Relaxed structures from a DFT study of interstitial B near the interface of Si4O5N2 on Si(001)

They can include metastable forms and reference structures, such as a clean host or a free molecule. Learned potentials proposed many of the starting structures, and made any amorphous part.

A periodic cell (BH6N22O54Si154, charge +1), relaxed in r2SCAN:
237
Lattice="11.5491 0 0 0 11.5491 0 -0.5436 -0.5228 28.8671" pbc="T T T"
O 10.933 7.259 0.137
O 3.304 11.304 0.317
O 0.398 11.367 0.295
Si 9.333 3.814 0.545
Si 10.302 11.415 0.501
Si 4.44 7.541 0.564
Si 4.946 11.201 0.613
Si 2.173 3.674 0.702
O 5.044 5.921 0.681
Si 5.313 3.255 0.883
Si 9.497 7.445 0.987
Si 2.203 7.663 0.998
Si 1.847 11.37 1.112
O 5.503 7.98 1.748
Si 9.562 1.779 1.812
Si 9.559 9.57 1.955
Si 5.477 1.395 2.148
Si 1.784 5.608 2.053
Si 1.871 1.859 2.209
Si 5.551 5.138 2.248
Si 9.41 5.504 2.198
Si 5.522 9.562 2.244
Si 1.777 9.467 2.407
Si 7.591 1.7 3.267
Si 11.368 1.877 3.397
Si 7.602 9.612 3.361
Si 7.49 5.596 3.486
Si 11.397 5.575 3.46
Si 11.312 9.478 3.541
Si 3.697 1.714 3.644
Si 3.638 5.542 3.56
Si 3.687 9.534 3.717
Si 7.509 7.614 4.736
Si 11.36 -0.08 4.791
Si 7.508 3.612 4.763
Si 11.348 7.518 4.833
Si 7.572 11.446 4.805
Si 11.384 3.701 4.869
Si 3.697 7.51 4.897
Si 3.691 3.659 4.952
Si 3.646 11.415 5.041
Si 9.467 -0.106 6.19
Si 5.647 3.665 6.235
Si 9.426 3.687 6.185
Si 1.73 7.526 6.203
Si 5.641 7.547 6.202
Si 9.412 7.534 6.167
Si 5.656 11.416 6.222
Si 1.736 3.669 6.263
Si 1.671 11.424 6.251
Si 1.708 9.471 7.545
Si 9.446 9.486 7.524
Si 1.723 1.762 7.625
Si 5.625 1.753 7.602
Si 9.447 1.78 7.586
Si 1.741 5.621 7.595
Si 5.648 5.62 7.57
Si 9.418 5.622 7.557
Si 5.617 9.478 7.563
Si 3.679 1.746 8.931
Si 3.695 5.628 8.93
Si 11.352 5.625 8.943
Si 3.647 9.492 8.881
Si 7.537 9.491 8.921
Si 11.358 9.483 8.917
Si 7.531 1.755 8.958
Si 11.361 1.764 8.969
Si 7.533 5.626 8.966
Si -0.177 -0.168 10.329
Si 3.657 -0.172 10.295
Si 7.521 -0.162 10.335
Si -0.179 3.685 10.304
Si 3.682 3.671 10.271
Si 7.517 3.677 10.29
Si -0.177 7.584 10.285
Si 3.658 7.593 10.266
Si 7.53 7.582 10.292
Si 9.433 3.638 11.629
Si 1.767 3.653 11.645
Si 5.593 3.682 11.641
Si 9.459 7.606 11.643
Si 5.58 7.66 11.621
Si 1.762 -0.172 11.7
Si 5.56 -0.162 11.674
Si 9.452 -0.158 11.697
Si 1.744 7.558 11.666
Si 9.476 5.61 12.851
Si 5.532 5.694 12.857
Si 5.557 1.756 13.028
Si 1.749 5.583 12.97
Si 1.742 1.754 13.072
Si 9.439 1.758 13.07
Si 1.8 9.462 13.091
Si 5.61 9.524 13.123
Si 9.443 9.494 13.09
Si 7.51 5.772 14.052
Si -0.22 5.433 14.259
Si 3.687 5.672 14.316
Si 7.473 1.722 14.393
Si 3.669 1.813 14.45
Si -0.156 9.421 14.411
Si -0.188 1.708 14.455
Si 3.708 9.463 14.54
Si 7.548 9.63 14.528
Si 7.317 3.855 15.296
Si -0.132 7.361 15.532
Si 7.517 7.551 15.594
Si -0.188 -0.237 15.824
Si 3.733 -0.097 15.833
Si 3.603 3.809 15.757
Si -0.272 3.611 15.852
Si 3.723 7.474 15.877
Si 7.612 -0.009 16.076
Si 9.053 3.855 16.76
Si 5.613 4.447 16.811
Si 9.476 7.088 16.773
Si 5.766 6.801 16.949
Si 1.676 6.878 16.934
Si 1.744 0.181 17.038
H 1.724 1.679 17.045
Si 1.697 4.37 17.081
Si 5.571 -0.033 17.339
N 9.268 5.432 17.405
Si 9.674 -0.037 17.489
O 8.29 2.766 17.805
O 1.362 7.854 18.226
O 5.35 10.117 18.232
O 6.027 3.96 18.361
N 9.759 7.634 18.416
O 10.233 1.12 18.546
N 5.64 1.347 18.467
O 6.257 6.989 18.508
O 9.464 10.237 18.472
Si 6.888 2.609 18.634
O 1.986 3.707 18.565
Si 9.682 6.005 18.94
Si 1.837 -0.05 19.373
O 11.116 5.432 19.441
Si 9.375 8.935 19.426
O 3.403 8.668 19.578
Si 4.415 9.941 19.574
N 3.549 -0.101 19.65
Si 1.793 8.377 19.686
Si 4.529 1.322 19.832
Si 7.115 7.066 19.882
Si 10.858 1.323 20.05
N 1.036 1.488 19.966
Si 1.912 3.039 20.047
N 7.786 8.665 20.019
O 7.383 2.336 20.143
N 8.457 5.916 20.11
N 1.17 9.992 20.052
N 3.469 2.529 20.61
O 1.337 7.101 20.671
O 7.541 -0.292 20.813
Si 0.426 5.703 20.797
O 10.358 9.023 20.769
O 5.401 9.703 20.834
O 10.594 -0.004 20.929
O 10.137 2.503 20.907
H 6.129 6.835 20.938
O 1.303 4.299 20.98
Si 7.008 9.75 21.073
Si -0.114 10.191 21.18
Si 7.035 1.191 21.262
N 5.354 1.166 21.393
Si 8.989 5.639 21.709
N 10.718 5.883 21.995
H 2.885 0.536 22.135
Si 3.864 1.626 22.115
O 8.608 4.157 22.233
Si 9.244 2.676 22.272
O 7.997 1.647 22.48
O 8.093 6.689 22.559
O 7.323 9.281 22.61
O 0.548 10.36 22.666
Si 7.236 7.824 23.308
O 5.649 7.428 23.355
O 10.171 2.468 23.576
O 3.919 2.055 23.703
H 1.236 4.794 23.657
Si 10.935 6.205 23.667
O 10.754 7.788 24.02
N 0.845 5.526 24.237
Si 1.001 10.877 24.156
H 7.048 4.441 24.299
O 3.23 8.099 24.319
O 2.502 -0.072 24.413
O 9.661 5.552 24.454
O 0.038 0.537 24.609
Si 4.712 7.529 24.665
Si 3.589 1.009 24.944
Si 10.488 1.663 24.933
N 7.842 7.755 24.915
N 0.874 9.469 25.117
N 7.12 4.968 25.16
Si 8.398 6.099 25.302
Si 10.895 8.755 25.318
O 4.931 0.23 25.397
O 4.612 6.051 25.377
O 9.793 9.923 25.447
Si 2.195 8.49 25.528
O 9.207 0.935 25.61
N 5.387 8.634 25.799
Si 1.344 5.549 25.881
O 11.047 2.744 25.99
Si 7.068 8.835 26.025
N 7.282 10.554 26.029
O 2.436 4.354 26.097
Si 5.756 5.184 26.154
O 1.836 7.054 26.198
Si 8.906 11.027 26.246
O 3.117 1.873 26.26
Si 5.934 -0.097 26.643
O 2.954 9.373 26.642
O 10.885 7.883 26.677
N 5.112 3.702 26.774
Si 3.417 3.345 26.877
N 8.873 6.137 26.936
N 0.032 5.239 26.97
Si 4.453 9.101 27.142
O 6.463 1.299 27.285
Si -0.334 3.601 27.332
Si 10.473 6.486 27.395
O 6.294 6.007 27.464
O 7.452 8.371 27.543
O 9.22 11.025 27.843
Si 6.112 2.762 27.893
Si 7.642 6.792 27.946
N 5.097 10.53 27.872
O 0.865 2.88 28.16
O 4.393 7.874 28.177
O 7.494 3.43 28.404
O 9.994 3.54 28.365
H 1.154 7.381 28.508
N 3.281 3.393 28.777
B 3.421 4.913 28.767

A periodic cell (BH6N22O54Si154, charge +2, net moment 1 μB), relaxed in r2SCAN:
237
Lattice="11.5491 0 0 0 11.5491 0 -0.5436 -0.5228 28.8671" pbc="T T T"
O 4.57 5.939 0.053
O 10.869 7.284 0.137
O 0.41 11.345 0.321
O 3.33 11.267 0.385
Si 9.213 3.831 0.508
Si 4.33 7.513 0.456
Si 10.312 11.418 0.49
Si 4.999 3.2 0.624
Si 2.108 3.531 0.64
Si 4.977 11.228 0.626
B 5.2 5.137 0.97
Si 9.442 7.456 0.99
Si 2.109 7.654 1.007
Si 1.855 11.358 1.146
Si 9.582 1.807 1.787
O 5.434 7.738 1.785
Si 1.867 5.548 2.033
Si 9.561 9.576 1.965
Si 5.483 1.518 2.112
Si 9.444 5.519 2.204
Si 1.842 1.836 2.261
Si 5.54 9.486 2.268
Si 1.792 9.449 2.429
Si 5.708 6.095 2.568
Si 7.595 1.76 3.237
Si 11.352 1.869 3.416
Si 11.461 5.573 3.433
Si 7.624 9.589 3.391
Si 3.714 1.745 3.634
Si 3.65 5.664 3.628
Si 11.317 9.471 3.554
Si 7.669 5.701 3.692
Si 3.703 9.52 3.74
Si 7.558 -0.062 4.778
Si 11.357 -0.082 4.806
Si 7.528 3.637 4.797
Si 11.381 7.513 4.848
Si 3.738 3.708 4.928
Si 11.4 3.716 4.867
Si 7.625 7.695 4.903
Si 3.679 7.562 5.014
Si 3.673 11.442 5.029
Si 1.69 -0.108 6.243
Si 5.669 -0.113 6.227
Si 9.458 -0.092 6.187
Si 1.771 3.703 6.239
Si 9.455 3.711 6.199
Si 5.663 3.692 6.251
Si 1.715 7.573 6.275
Si 5.67 7.579 6.256
Si 9.511 7.594 6.275
Si 1.751 1.791 7.608
Si 5.639 1.776 7.608
Si 9.466 1.798 7.586
Si 1.755 5.633 7.61
Si 5.665 5.639 7.596
Si 9.446 5.637 7.589
Si 1.715 9.521 7.589
Si 5.639 9.515 7.594
Si 9.487 9.546 7.586
Si 3.693 1.762 8.935
Si 3.708 5.645 8.943
Si 3.667 9.519 8.903
Si 7.558 9.515 8.947
Si -0.161 1.782 8.96
Si 7.549 1.771 8.957
Si 7.553 5.642 8.981
Si 11.375 5.636 8.965
Si -0.165 9.539 8.97
Si 3.672 -0.146 10.312
Si 7.537 -0.136 10.346
Si -0.161 3.694 10.307
Si 3.692 3.687 10.276
Si 7.53 3.69 10.292
Si -0.16 7.605 10.29
Si 3.67 7.609 10.273
Si 7.543 7.598 10.3
Si -0.15 -0.121 10.359
Si 9.447 3.644 11.627
Si 5.606 3.69 11.643
Si 9.475 7.62 11.642
Si 5.595 7.671 11.628
Si 1.782 -0.149 11.722
Si 5.579 -0.147 11.685
Si 9.467 -0.137 11.703
Si 1.779 3.662 11.652
Si 1.757 7.576 11.671
Si 9.486 5.62 12.837
Si 5.532 5.7 12.855
Si 5.565 1.773 13.034
Si 1.76 5.598 12.965
Si 1.758 1.77 13.083
Si 9.447 1.771 13.07
Si 1.81 9.473 13.095
Si 5.618 9.533 13.123
Si 9.455 9.506 13.082
Si 7.523 5.777 14.047
Si -0.213 5.443 14.251
Si 3.692 5.677 14.322
Si 7.488 1.724 14.397
Si -0.152 9.428 14.411
Si -0.182 1.71 14.455
Si 3.68 1.818 14.46
Si 3.716 9.464 14.538
Si 7.563 9.629 14.521
Si 7.31 3.86 15.281
Si -0.128 7.367 15.525
Si 7.519 7.552 15.586
Si -0.188 -0.233 15.818
Si 3.73 -0.101 15.825
Si -0.261 3.62 15.828
Si 3.607 3.811 15.757
Si 3.726 7.481 15.878
Si 7.62 -0.018 16.06
Si 9.061 3.853 16.745
Si 5.619 4.448 16.812
Si 9.478 7.078 16.775
Si 5.768 6.802 16.948
Si 1.674 6.881 16.935
Si 1.74 0.177 17.033
H 1.722 1.676 17.031
Si 1.695 4.377 17.073
Si 5.577 -0.053 17.312
N 9.275 5.421 17.398
Si 9.674 -0.045 17.491
O 8.299 2.752 17.762
O 1.345 7.842 18.227
O 5.36 10.098 18.204
O 6.049 3.951 18.349
N 5.646 1.343 18.407
N 9.75 7.622 18.41
O 10.226 1.112 18.541
O 1.961 3.704 18.547
O 6.26 6.974 18.502
O 9.451 10.22 18.453
Si 6.902 2.588 18.603
Si 9.676 5.994 18.946
Si 1.831 -0.063 19.366
O 11.109 5.427 19.445
Si 9.361 8.923 19.419
O 3.398 8.654 19.549
Si 4.413 9.926 19.544
N 3.551 -0.113 19.591
Si 1.789 8.364 19.689
Si 4.532 1.313 19.766
Si 7.108 7.047 19.886
Si 10.855 1.312 20.049
N 1.032 1.476 19.953
Si 1.906 3.029 20.028
N 7.777 8.645 20.013
N 1.17 9.981 20.048
O 7.417 2.29 20.096
N 8.45 5.9 20.11
N 3.475 2.515 20.546
O 1.328 7.089 20.673
O 7.553 -0.327 20.803
Si 0.416 5.688 20.81
O 10.351 9.005 20.75
O 5.39 9.692 20.808
O 10.59 -0.022 20.913
O 10.139 2.491 20.907
H 6.109 6.817 20.929
O 1.301 4.284 20.968
Si 6.994 9.727 21.067
Si 7.045 1.162 21.226
Si -0.125 10.17 21.169
N 5.363 1.143 21.311
Si 8.972 5.619 21.718
H 2.885 0.506 22.046
Si 3.872 1.589 22.035
N 10.705 5.854 22.011
O 8.593 4.133 22.226
Si 9.238 2.655 22.272
O 7.987 1.627 22.456
O 8.054 6.666 22.553
O 7.281 9.25 22.603
O 0.511 10.31 22.66
Si 7.187 7.794 23.306
O 5.598 7.405 23.367
O 3.957 2.002 23.606
O 10.162 2.445 23.574
H 1.209 4.745 23.718
Si 10.902 6.16 23.695
O 10.736 7.746 24.035
Si 1 10.841 24.132
O 2.528 -0.158 24.302
N 0.8 5.472 24.291
O 3.181 8.071 24.347
H 7.007 4.362 24.354
O 9.602 5.528 24.463
O 0.071 0.529 24.588
Si 4.667 7.509 24.684
Si 3.57 0.971 24.838
Si 10.513 1.646 24.93
N 7.788 7.732 24.913
N 0.848 9.453 25.122
N 7.054 4.938 25.184
Si 8.33 6.074 25.306
Si 10.867 8.74 25.31
O 4.904 0.237 25.395
O 4.553 6.043 25.409
O 9.764 9.907 25.406
O 9.234 0.916 25.614
Si 2.151 8.464 25.555
N 5.342 8.639 25.804
Si 1.271 5.522 25.944
O 2.957 1.885 26.015
O -0.469 2.735 25.978
Si 7.03 8.824 26.021
N 7.272 10.539 26.016
Si 5.671 5.126 26.173
O 1.777 7.036 26.245
Si 8.901 11.009 26.231
O 2.373 4.402 26.317
Si 5.941 -0.08 26.612
N 5.012 3.631 26.731
O 10.835 7.895 26.687
O 2.909 9.348 26.677
Si 3.302 3.212 26.892
N 8.801 6.16 26.938
N -0.075 5.233 26.997
Si 4.428 9.152 27.139
O 6.55 1.305 27.205
Si 11.009 3.608 27.327
Si 10.395 6.504 27.395
O 6.229 5.972 27.474
O 7.376 8.363 27.552
O 9.233 10.978 27.83
Si 5.983 2.688 27.853
Si 7.563 6.782 27.945
N 5.083 10.577 27.866
O 9.577 3.574 28.06
O 4.417 7.992 28.27
O 0.376 2.874 28.431
H 1.049 7.38 28.522
N 2.971 2.781 28.553
O 7.198 3.41 28.669

A periodic cell (BH6N22O54Si154, charge +2, net moment 1 μB), relaxed in r2SCAN:
237
Lattice="11.5491 0 0 0 11.5491 0 -0.5436 -0.5228 28.8671" pbc="T T T"
O 10.963 7.226 0.1
O 0.392 11.36 0.334
O 3.289 11.398 0.393
Si 9.322 3.774 0.539
N 3.566 3.425 0.592
O 5.161 5.98 0.642
Si 10.294 11.398 0.561
Si 4.586 7.496 0.664
Si 4.94 11.249 0.653
Si 5.261 3.286 1.008
Si 9.528 7.412 0.961
Si 2.282 7.558 1.034
Si 1.827 11.326 1.164
Si 1.993 3.585 1.31
Si 9.53 1.752 1.872
O 5.545 8.052 1.857
Si 9.566 9.53 1.975
Si 5.508 5.273 2.131
Si 5.528 1.405 2.22
Si 9.384 5.49 2.196
Si 1.707 5.659 2.292
Si 5.527 9.642 2.31
Si 1.814 9.389 2.41
Si 1.678 1.665 2.499
Si 7.591 1.682 3.353
Si 7.62 9.626 3.406
Si 7.433 5.611 3.458
Si 11.207 1.788 3.59
Si 3.675 5.577 3.611
Si 11.295 5.577 3.569
Si 11.326 9.429 3.553
Si 3.698 1.717 3.693
Si 3.687 9.554 3.769
Si 7.495 3.644 4.777
Si 7.505 7.609 4.75
Si 11.306 7.516 4.913
Si 7.588 11.433 4.875
Si 11.3 11.374 4.897
Si 3.689 3.677 4.983
Si 11.336 3.687 4.955
Si 3.696 7.529 4.952
Si 3.633 11.425 5.099
Si 9.379 3.692 6.241
Si 1.718 7.527 6.239
Si 9.371 7.545 6.224
Si 5.647 7.552 6.232
Si 1.729 3.672 6.289
Si 5.643 3.664 6.259
Si 1.653 11.418 6.299
Si 5.653 11.403 6.261
Si 9.434 11.39 6.297
Si 5.62 1.753 7.624
Si 9.433 1.774 7.624
Si 1.731 5.619 7.621
Si 5.637 5.619 7.591
Si 9.397 5.625 7.598
Si 1.697 9.462 7.586
Si 5.611 9.471 7.601
Si 9.41 9.456 7.615
Si 1.711 1.766 7.653
Si 3.672 1.742 8.946
Si 3.687 5.628 8.947
Si 3.64 9.487 8.907
Si 7.517 1.746 8.985
Si 11.351 1.768 8.992
Si 7.513 5.627 8.994
Si 11.341 5.627 8.962
Si 7.505 9.482 8.982
Si 11.348 9.478 8.954
Si -0.182 -0.165 10.344
Si 3.651 -0.173 10.309
Si -0.183 3.689 10.316
Si 3.674 3.67 10.278
Si 7.507 3.675 10.301
Si -0.179 7.576 10.305
Si 3.649 7.587 10.283
Si 7.51 7.57 10.326
Si 7.507 -0.161 10.364
Si 9.426 3.638 11.63
Si 5.585 3.677 11.647
Si 9.454 7.608 11.649
Si 5.566 7.657 11.642
Si 1.755 -0.171 11.709
Si 5.549 -0.163 11.691
Si 9.447 -0.157 11.702
Si 1.762 3.653 11.65
Si 1.74 7.56 11.68
Si 9.472 5.611 12.842
Si 5.516 5.686 12.856
Si 5.551 1.759 13.031
Si 1.754 5.584 12.965
Si 1.745 1.754 13.07
Si 9.439 1.759 13.061
Si 1.795 9.463 13.095
Si 5.604 9.523 13.128
Si 9.444 9.494 13.085
Si 7.506 5.778 14.041
Si -0.22 5.442 14.242
Si 3.684 5.664 14.322
Si -0.19 1.71 14.443
Si 7.478 1.718 14.383
Si -0.164 9.433 14.414
Si 3.667 1.811 14.451
Si 3.702 9.46 14.535
Si 7.554 9.627 14.517
Si 7.308 3.856 15.264
Si -0.13 7.367 15.513
Si 7.51 7.553 15.579
Si -0.187 -0.222 15.819
Si 3.734 -0.105 15.817
Si -0.255 3.622 15.812
Si 3.611 3.802 15.756
Si 3.724 7.474 15.864
Si 7.638 -0.018 16.047
Si 9.071 3.861 16.707
Si 5.627 4.448 16.805
Si 9.474 7.081 16.753
Si 5.761 6.803 16.94
Si 1.676 6.885 16.915
Si 1.748 0.192 17.02
H 1.732 1.69 17.016
Si 1.697 4.381 17.056
Si 5.601 -0.051 17.281
N 9.265 5.426 17.371
Si 9.688 -0.021 17.501
O 8.326 2.749 17.722
O 1.37 7.872 18.195
O 5.394 10.11 18.192
O 6.082 3.961 18.34
N 5.678 1.36 18.358
N 9.754 7.62 18.389
O 9.476 10.227 18.444
O 1.963 3.713 18.531
O 6.243 6.991 18.496
O 10.231 1.128 18.571
Si 6.938 2.596 18.572
Si 9.67 5.991 18.918
Si 1.854 -0.046 19.348
O 11.112 5.42 19.399
Si 9.377 8.923 19.397
O 3.429 8.672 19.537
Si 4.445 9.944 19.529
N 3.578 -0.096 19.558
Si 4.564 1.332 19.706
Si 1.819 8.382 19.656
Si 7.107 7.06 19.869
N 1.055 1.488 19.954
Si 1.926 3.043 20.012
N 7.793 8.652 19.995
N 1.196 9.994 20.023
Si 10.88 1.321 20.072
O 7.478 2.301 20.059
N 8.438 5.896 20.081
N 3.508 2.534 20.503
O 1.351 7.099 20.626
O 10.376 9.002 20.721
O 7.605 -0.308 20.776
Si 0.425 5.709 20.753
O 5.425 9.721 20.798
O 10.616 -0.023 20.92
O 1.312 4.307 20.944
H 6.12 6.838 20.924
O 10.201 2.49 20.98
Si 7.032 9.752 21.047
Si -0.102 10.165 21.142
N 5.413 1.156 21.235
Si 7.098 1.183 21.19
Si 8.977 5.642 21.685
N 10.7 5.935 21.929
H 2.919 0.528 21.996
Si 3.93 1.588 21.967
O 8.64 4.16 22.238
Si 9.276 2.678 22.325
O 8.017 1.649 22.444
O 8.08 6.698 22.535
O 7.354 9.298 22.585
O 0.541 10.284 22.631
Si 7.248 7.849 23.299
O 5.653 7.497 23.353
O 4.106 1.94 23.54
H 1.286 5.021 23.518
Si 10.9 6.316 23.588
O 10.151 2.5 23.682
O 10.686 7.893 23.949
N 0.823 5.678 24.134
Si 1.035 10.835 24.085
O 2.571 -0.183 24.214
H 7.085 4.439 24.257
O 3.249 8.134 24.343
O 9.681 5.615 24.415
O 0.099 0.526 24.535
Si 3.66 0.9 24.736
Si 4.734 7.567 24.678
N 7.846 7.776 24.912
Si 10.576 1.639 24.981
N 7.144 4.976 25.111
N 0.887 9.473 25.111
Si 8.407 6.114 25.274
Si 10.894 8.78 25.297
O 4.927 0.141 25.384
O 4.655 6.081 25.356
Si 2.207 8.507 25.548
O 9.804 9.941 25.515
O 9.298 0.944 25.698
O 2.518 4.484 25.744
O 3.052 1.895 25.843
Si 1.346 5.598 25.751
N 5.397 8.643 25.848
Si 7.083 8.848 26.045
O -0.286 2.616 26.102
Si 5.781 5.177 26.113
N 7.293 10.575 26.079
O 1.85 7.063 26.209
Si 8.917 11.042 26.312
Si 3.388 3.343 26.499
O 10.911 7.84 26.612
Si 5.906 -0.107 26.668
N 5.091 3.699 26.679
O 2.952 9.363 26.693
N 0.076 5.21 26.909
N 8.899 6.106 26.908
Si 4.453 9.079 27.197
O 6.342 1.31 27.318
Si -0.26 3.601 27.366
O 6.331 5.988 27.422
Si 10.498 6.462 27.353
O 7.494 8.352 27.547
Si 5.989 2.789 27.912
Si 7.67 6.764 27.922
N 5.081 10.519 27.917
O 9.199 11.034 27.914
B 2.499 3.086 28.195
O 4.376 7.845 28.23
O 1.039 3.091 28.382
O 7.446 3.363 28.439
O 10.069 3.423 28.394
H 1.201 7.21 28.544

A periodic cell (BH6N22O54Si154, charge +2, net moment 1 μB), relaxed in r2SCAN:
237
Lattice="11.5491 0 0 0 11.5491 0 -0.5436 -0.5228 28.8671" pbc="T T T"
O 10.92 7.291 0.149
O 0.41 11.349 0.303
O 3.321 11.268 0.33
B 4.478 5.241 0.424
Si 4.304 7.705 0.409
Si 10.313 11.416 0.499
Si 9.364 3.84 0.553
Si 4.972 11.169 0.59
Si 2.214 3.687 0.73
Si 5.402 3.161 0.908
Si 9.487 7.463 0.997
Si 2.106 7.729 1.047
Si 1.861 11.369 1.113
O 5.477 7.857 1.55
Si 9.566 1.78 1.808
Si 9.565 9.575 1.971
Si 1.755 5.62 2.067
Si 5.55 9.436 2.149
Si 5.49 1.303 2.176
Si 1.871 1.856 2.212
Si 5.473 5.114 2.182
Si 9.386 5.518 2.205
Si 1.77 9.501 2.459
Si 7.598 1.669 3.269
Si 7.589 9.545 3.341
Si 11.367 1.86 3.398
Si 7.427 5.565 3.436
Si 11.37 5.558 3.463
Si 3.697 1.675 3.645
Si 3.601 5.458 3.559
Si 11.299 9.472 3.568
Si 3.735 9.464 3.681
Si 7.492 3.6 4.743
Si 7.504 7.562 4.726
Si 11.347 7.494 4.84
Si 7.556 11.396 4.785
Si 11.353 11.458 4.809
Si 11.371 3.681 4.873
Si 3.707 7.445 4.876
Si 3.663 3.609 4.972
Si 3.664 11.351 5.017
Si 5.637 3.642 6.226
Si 9.404 3.663 6.173
Si 1.738 7.489 6.192
Si 5.64 7.516 6.195
Si 9.405 7.501 6.162
Si 1.685 11.383 6.239
Si 5.656 11.389 6.218
Si 9.447 11.41 6.185
Si 1.717 3.63 6.275
Si 1.714 9.432 7.54
Si 9.438 9.454 7.519
Si 1.72 1.718 7.624
Si 5.619 1.731 7.596
Si 9.43 1.754 7.575
Si 1.739 5.589 7.593
Si 5.643 5.592 7.567
Si 9.415 5.592 7.553
Si 5.613 9.449 7.557
Si 3.675 1.723 8.93
Si 3.693 5.606 8.927
Si 11.348 5.601 8.936
Si 3.65 9.47 8.881
Si 7.532 9.467 8.917
Si 11.355 9.454 8.905
Si 7.522 1.733 8.954
Si 11.349 1.728 8.956
Si 7.529 5.605 8.96
Si 7.516 -0.183 10.327
Si -0.177 3.656 10.287
Si 3.679 3.651 10.267
Si 7.514 3.658 10.282
Si -0.178 7.558 10.278
Si 3.658 7.569 10.264
Si 7.527 7.559 10.286
Si -0.18 11.352 10.319
Si 3.656 11.356 10.295
Si 1.762 3.636 11.639
Si 9.434 3.618 11.617
Si 5.592 3.665 11.637
Si 5.582 7.643 11.621
Si 9.457 7.591 11.636
Si 1.756 -0.189 11.695
Si 5.562 -0.179 11.674
Si 9.449 -0.179 11.686
Si 1.742 7.545 11.662
Si 9.479 5.592 12.836
Si 5.528 5.675 12.852
Si 5.559 1.744 13.024
Si 1.751 5.57 12.96
Si 1.743 1.738 13.065
Si 9.441 1.738 13.057
Si 1.801 9.447 13.089
Si 5.611 9.508 13.12
Si 9.443 9.479 13.083
Si 7.516 5.758 14.048
Si -0.22 5.426 14.254
Si 3.685 5.662 14.317
Si 7.48 1.71 14.392
Si 3.669 1.8 14.447
Si -0.159 9.414 14.411
Si -0.19 1.696 14.451
Si 3.71 9.454 14.54
Si 7.551 9.619 14.527
Si 7.315 3.845 15.291
Si -0.125 7.353 15.527
Si 7.52 7.539 15.586
Si -0.18 -0.244 15.822
Si 3.737 -0.106 15.833
Si -0.265 3.605 15.838
Si 3.605 3.796 15.752
Si 3.729 7.467 15.876
Si 7.617 -0.019 16.073
Si 9.056 3.851 16.765
Si 5.615 4.44 16.813
Si 9.481 7.079 16.779
Si 1.68 6.875 16.938
Si 1.75 0.179 17.041
H 1.723 1.677 17.027
Si 5.774 6.795 16.956
Si 1.699 4.365 17.08
Si 5.576 -0.037 17.344
N 9.278 5.424 17.411
Si 9.685 -0.033 17.494
O 8.292 2.76 17.794
O 1.365 7.848 18.227
O 5.352 10.112 18.229
O 6.034 3.955 18.357
N 9.761 7.634 18.413
O 10.239 1.134 18.538
N 5.647 1.343 18.465
O 6.278 6.98 18.509
O 9.474 10.237 18.467
Si 6.894 2.602 18.636
O 1.981 3.703 18.559
Si 9.688 6.006 18.952
Si 1.843 -0.047 19.378
Si 9.382 8.937 19.428
O 11.122 5.438 19.451
N 3.556 -0.1 19.648
O 3.407 8.668 19.574
Si 4.419 9.94 19.577
Si 1.797 8.378 19.689
Si 4.536 1.323 19.835
Si 7.126 7.07 19.892
Si 10.86 1.331 20.049
N 1.04 1.49 19.966
Si 1.917 3.041 20.046
N 7.792 8.672 20.018
N 1.173 9.994 20.044
O 7.399 2.336 20.14
N 8.471 5.927 20.125
N 3.478 2.536 20.597
O 1.343 7.104 20.676
O 7.544 -0.286 20.813
Si 0.435 5.704 20.809
O 10.369 9.023 20.767
O 5.407 9.705 20.834
O 10.58 -0.007 20.901
O 10.15 2.509 20.919
H 6.135 6.842 20.943
O 1.318 4.303 20.977
Si 7.013 9.756 21.076
Si -0.111 10.203 21.172
Si 7.046 1.197 21.267
N 5.364 1.182 21.393
Si 9.005 5.648 21.729
N 10.74 5.874 22.021
H 2.904 0.553 22.137
Si 3.872 1.651 22.113
O 8.612 4.166 22.238
Si 9.254 2.688 22.285
O 8.01 1.653 22.483
O 8.111 6.7 22.576
O 7.329 9.287 22.611
O 0.56 10.42 22.644
Si 7.243 7.833 23.317
O 5.658 7.429 23.358
O 10.169 2.504 23.599
O 3.91 2.116 23.689
H 1.399 4.978 23.677
Si 10.95 6.209 23.698
O 10.729 7.798 24.009
Si 1.001 10.925 24.142
N 0.872 5.572 24.306
O 3.226 8.086 24.292
O 2.495 -0.004 24.407
H 7.043 4.448 24.354
O 9.676 5.561 24.491
O 0.036 0.572 24.613
Si 4.715 7.55 24.663
Si 3.584 1.077 24.938
N 7.839 7.778 24.928
Si 10.504 1.708 24.955
N 0.855 9.49 25.062
N 7.123 4.995 25.202
Si 8.403 6.124 25.321
Si 10.883 8.778 25.294
O 4.948 0.321 25.378
O 4.624 6.087 25.403
O 9.791 9.954 25.428
Si 2.194 8.549 25.479
O 9.232 0.978 25.649
N 5.381 8.696 25.769
Si 1.379 5.63 25.95
O -0.465 2.786 26.007
Si 7.064 8.877 26.022
N 7.295 10.597 26.01
Si 5.76 5.225 26.197
Si 8.92 11.055 26.244
O 3.113 1.949 26.254
O 2.495 4.484 26.285
O 1.876 7.147 26.257
O 2.95 9.585 26.458
Si 5.978 -0.004 26.605
O 10.884 7.913 26.663
N 5.142 3.73 26.818
Si 3.45 3.376 26.953
N 0.048 5.292 27.007
N 8.866 6.179 26.958
Si 4.414 9.304 27.027
O 6.578 1.369 27.22
Si -0.288 3.639 27.352
Si 10.466 6.529 27.405
O 6.279 6.074 27.501
O 7.438 8.424 27.548
N 5.094 10.67 27.826
O 9.232 11.013 27.843
Si 6.172 2.788 27.888
Si 7.636 6.849 27.96
O 0.939 2.931 28.161
O 4.206 8.209 28.16
O 7.535 3.488 28.409
O 10.055 3.539 28.403
O 3.766 5.74 28.465
H 1.042 7.419 28.556
N 3.35 3.359 28.854
